Calculated properties

tetragonal HfSiO4 [I4_1/amd], pair made of silicon-site phosphorus and silicon-site phosphorus, charge +1, spin 1/2, about C1 symmetry, nucleus: P with 4 O at 1.54 Å, part of the defect, 3.47 Å from the atom with the most spin; DD-PBE0 on HSE06 geometries (remark: this charge is never the stable one; the isotropic part lacks core polarization); isotropic component of the phosphorus-31 hyperfine tensor: -1.14 MHz; ³¹P dipolar HFC A_dip (A∥ = A_iso + 2A_dip): 0.73 MHz